{"compound": "Cs3As7", "space_group": "P21/m, no. 11", "system": "spin-unpolarized", "method": "r2SCAN+rVV10", "formation energy [eV/atom]": -0.47}
{"compound": "Zr5Sn3N", "space_group": "P63/mcm", "method": "r2SCAN", "formation energy [eV/atom]": -0.95}
{"compound": "SrMnOF4", "space_group": "Imma, no. 74", "method": "r2SCAN+U", "formation energy [eV/atom]": -3.08}
{"compound": "Co5Be2B", "space_group": "I4/mmm, no. 139", "method": "r2SCAN", "formation energy [eV/atom]": -0.02}
{"compound": "Ag(BF4)F", "space_group": "C2/c, no. 15", "method": "r2SCAN", "formation energy [eV/atom]": -2.31}
{"compound": "NiCoGeO4", "space_group": "Imma", "method": "PBE", "formation energy [eV/atom]": -1.06}
{"compound": "La2YI3", "space_group": "P6322, no. 182", "method": "r2SCAN+rVV10", "formation energy [eV/atom]": -1.16}
{"compound": "Rb2CuSbCl6", "space_group": "Fm-3m, no. 225", "method": "r2SCAN+rVV10", "formation energy [eV/atom]": -1.51}